Calculated properties

Within rev-vdW-DF2, the reaction MoH2Cp2* → MoH2(Cp)* + (Cp)* on Mo(110) precovered with 11.4 H per nm² (1.75 nm² cell) (remark: this method missed its lab check on clean surfaces' barriers; an adsorbed state may be short-lived) is found to have an activation energy from the adsorbed reactant of 0.02 eV. the gas-phase reaction PMe2(tBu) → PMe2 + tBu was studied in a collision-limit estimate on PBE0-D3(BJ) (remark: not checked against measurements), where its log10 of the upper-bound first-order rate constant (s⁻¹) in the high-pressure limit at 200 °C equals -7.9, its log10 of the upper-bound first-order rate constant (s⁻¹) in the high-pressure limit at 300 °C equals -3.0 and its log10 of the upper-bound first-order rate constant (s⁻¹) in the high-pressure limit at 400 °C equals 0.4. Within r2SCAN+rVV10, bis(ethylcyclopentadienyl)ruthenium adsorbed on a full inhibitor layer of butanoic acid (bound by nPrCOOH + OH* → C4H7O2* + H2O; 0.7 per nm²) on SiOCH, modeled as methylated amorphous SiO2 with 2.8 Si-CH3 and 1.4 OH per nm² (1.45 nm² of surface per supercell) (remark: one patch of a glass that a learned potential made; the slab may have a lower form) is found to have a d(C_ads–Si_surf), shortest of 3.53 angstrom, a z-position of the precursor Ru relative to the top heavy atom of the undisturbed layer of 1.4 angstrom and a Bader net charge of the adsorbate of 0.01 e. Within HSE06 on r2SCAN geometries, an H atom (of a hydroxyl; nearest O at 0.978 and 1.85 Å; its O has Zn at 1.94 Å (which has 4 O), Ga at 1.96 Å (5 O), Zn at 2.23 Å (5 O)) at interstitial H (charge +1; as a hydroxyl; nearest metals Ga at 2.3 Å, Zn at 2.4 Å, Ga at 2.5 Å, Zn at 2.7 Å and Ga at 2.9 Å) in amorphous In-Ga-Zn oxide (In:Ga:Zn = 1:2:1) (remark: such values missed their lab check, which had only other elements; a learned potential made the glass) is found to have a C_Q(²H) of 0.258 MHz and an asymmetry parameter of the nuclear quadrupole interaction of 0.06. The reaction HfCl4 → HfCl3* + Cl* at a full inhibitor layer of aniline (bound by aniline → C6H6N* + ½ H2; 4.5 per nm²) on bare TiN(100) slab (in-plane cell area 1.78 nm², pressure of the gas 10 Pa) was studied in transition-state theory on rev-vdW-DF2//r2SCAN+rVV10 (remark: not checked against measurements; from a constrained structure, not a true saddle; other bonds change too; the inhibitors move aside, over an unknown barrier; with estimated vibrations), where its log10 of the reverse rate constant in s⁻¹ at 250 °C equals -7.8. lanthanum-doped Al0.75Sc0.25N, hexagonal BN-like polymorph with planarity enforced, 16.7% cation-site doping (εxx = εyy = 0% referred to the wurtzite phase's (0001) plane, one SQS realization, Al28Sc12La8N48) was studied in r2SCAN+rVV10 (remark: not checked against measurements), where its energy relative to the wurtzite film equals 308.3 meV per formula unit. Dimethylbis(methylcyclopentadienyl)hafnium adsorbed on a full inhibitor layer of butanethiol (bound by BuSH + OH* → C4H9S* + H2O; 3.3 per nm²), less one molecule per cell, on amorphous HfO2 film surface with an areal OH density of 6.7/nm² (in-plane cell area 1.19 nm², pressure of the gas 10 Pa) was studied in transition-state theory on rev-vdW-DF2//r2SCAN+rVV10 (remark: not checked against measurements; one patch of a glass that a learned potential made; with estimated vibrations), where its log₁₀ of the equilibrium fractional surface coverage of the undissociated molecule at 250 °C, reactions excluded equals -7.4. Au(CH4N2S)2⁺ (aq) (linear, singlet, ligand bound by 2 S; ligand, in any protonation state: thiourea) was studied in ωB97M-V/SMD//B3LYP-D4 with no outer waters, where its Au–S(ligand) Wiberg bond index equals 0.46. the aqueous conversion of [Zn(C4H4O6)(OH)(H2O)3]⁻ (distorted trigonal bipyramidal, singlet, ligand bound by 1 carboxyl O, protonated at alcohol O ×2) to [Zn(C4H4O6)(OH)(H2O)2]⁻ (trigonal bipyramidal, singlet, ligand bound by 1 alcohol OH and 1 carboxyl O, protonated at alcohol O and coordinated alcohol O) (balanced by liquid water; ligand, in any protonation state: L-tartrate) was studied in PBE0-D3(BJ)/SMD//B3LYP-D4 with no outer waters (remark: not checked against measurements), where its ΔG⦵ at 25 °C equals -9.2 kJ mol⁻¹. The reaction CoCp(CO)2 → C7H4CoO2* + H* (by C-H scission; CoCp(CO)2 = dicarbonyl(cyclopentadienyl)cobalt) at a full inhibitor layer of butanethiol (bound by BuSH → C4H9S* + ½ H2; 5.7 per nm²) on bare Ru(0001) (1.57 nm² cell, gas at 10 Pa) was studied in transition-state theory on r2SCAN+rVV10 (remark: not checked against measurements; a higher saddle may lie on the way; an unconfirmed saddle; the inhibitors move aside, over an unknown barrier; with estimated vibrations), where its log10(A / s⁻¹) for the reaction from the adsorbed state at 250 °C equals 11.6 and its decadic logarithm of the rate coefficient in s⁻¹ for reaction out of the adsorbed state at 250 °C equals -15.3. w-Al0.667Gd0.333N with a 180° domain wall on (11-20) (armchair polarity-inversion boundary, single sample of random alloy occupancy over 240 sites) was studied in PBEsol on r2SCAN+rVV10 geometries (remark: not checked against measurements), where its domain wall energy equals 200 mJ/m² and its mean domain-wall motion barrier (rigid planar wall, one step) equals 163 mJ/m². the reaction of Zn(C2H5)2 with HI to form Zn(C2H5)I and C2H6 in the gas phase was studied in ωB97X-D3(BJ), where its entropy of activation at 298 K with respect to the free reactants (singlet channel, 1 bar standard state) equals -141.3 J/(mol K) and its zero-point energy correction to the activation enthalpy from separated reactants (singlet pathway) equals 0.9 kJ mol⁻¹. Within r2SCAN+rVV10, wurtzite Al0.67Sc0.33N with La on 2.08% of the cation sites (stress-free, one quasi-random Al31Sc16LaN48 cell) is found to have a mean qB(Al) of 2.49 e, a mean qB(Sc) of 1.88 e, a mean qB(La) of 1.77 e and a mean qB(N) of -2.27 e. Within one-shot HSE06 on r2SCAN+rVV10 orbitals and geometries, a free-standing (111) film of 5 cation layers cut from non-polar orthorhombic (Pbcn) Hf0.5Zr0.5O2 (indexed on a 4.9 × 5.7 × 5.2 Å cell, Hf and Zr in alternate planes, at +3% biaxial strain, bare) (remark: not checked against measurements) is found to have an excess energy of the equally strained parent bulk over the zero-strain bulk monoclinic polymorph (P21/c) of 144.7 meV per cation. Within HISS, O-deficient site (V_O) with 2 F added, close to the a-HfO2/a-InGa3Zn2O8 interface (at a depth of 1.4 Å in amorphous InGa3Zn2O8 from interface 1) (remark: one site in one model; includes a wider rearrangement of the stack; not checked against measurements) is found to have an E_bind(2 F) referenced to free atoms, positive for binding, q = 0 for both initial and final states of 8.67 eV and a total detachment energy of 2 F to free atoms, Fermi level at the conduction band edge of amorphous InGa3Zn2O8 of 8.67 eV. Within PBEsol, ScAg2 (I4/mmm, no. 139) (r2SCAN lattice parameters and atomic positions) is found to have a mean Fermi velocity vF of 6.14 ×10⁵ m/s. Within ωB97X-D3(BJ), gaseous GeCl2(OEt) (name: dichloro(ethoxo)germanium) is found to have a zero-point energy EZP of 2.007 eV. Within r2SCAN, a Zn atom (bonded to 5 O; 3.96 Å from the defect) at an O vacancy (charge +2; the missing O was bonded to 2 In and 2 Zn; nearest metals Zn at 2.3 Å, In at 2.6 Å, Zn at 2.8 Å, In at 2.8 Å and Ga at 3.1 Å) in amorphous phase of In-Ga-Zn-O with 5:1:3 cation stoichiometry (remark: such values missed their lab check; a learned potential made the glass; includes a lasting rearrangement of the glass) is found to have a ⁶⁷Zn quadrupole coupling constant (C_Q) of -19.1 MHz and an asymmetry parameter of the nuclear quadrupole interaction of 0.45. Within r2SCAN-D4//ωB97X-D3(BJ), the gas-phase bond fission of GeHI3 yielding GeI3 + H (remark: not checked against measurements) is found to have a BDE at 0 K of 2.78 eV. Within HSE06, oxygen interstitial (O_i) in amorphous In-Zn oxide with In:Zn = 1:2 (at a site where it rests at charge 0 as a peroxide ion, with O bonded to Zn at 1.95 Å, Zn at 2.30 Å, In at 2.31 Å, and O bonded to Zn at 1.93 Å, Zn at 2.11 Å, Zn at 2.41 Å) (remark: a learned potential made the glass; not checked against measurements, and a related check on crystals missed; the RPA puts such levels lower in energy; one site in one model) is found to have a (0/−2) transition level below the conduction band of 0.55 eV. Within r2SCAN, B on the Si sublattice at the Σ5 (310)[001] symmetric tilt GB of NiSi2 with the fluorite structure (solute on the Si site 0.4 Å away from the interface plane, boundary area of 0.92 nm² per solute atom) (remark: not checked against measurements; the solute relaxes over 1 Å off that site) is found to have a segregation energy E_seg (zero: solute substituting in bulk NiSi2, negative: bound) of -0.26 eV. Within r2SCAN+rVV10, the reaction Hf* + 4 F* + 3 HBr(g) → HfFBr3(g) + 3 HF(g) at the added Hf atom (originally bonded to 6 F) on (100) HfF4 with one additional HfF4 unit (periodic surface cell, 1.52 nm² in area) (remark: this method missed its lab check on which materials etch) is found to have a ΔE_overall per atom removed of 2.67 eV. oxygen vacancy containing a single hydrogen atom, amorphous InGaZnO4, 270 K/ps cooling (q = 0, d(H–Zn) = 1.66 Å, 1.69 Å, d_min(H···O) = 2.78 Å) was studied in r2SCAN (remark: a learned potential made the glass), where its Bader charge on H equals -0.43 e. Within optB88-vdW//rev-vdW-DF2, the reaction CH3N(CH)CH2* → CH3N(CH)CH* + H* on Al/Rh-terminated RhAl(110) (remark: the same calculation in rev-vdW-DF2 missed its lab check) is found to have an activation energy from the adsorbed reactant of 0.80 eV.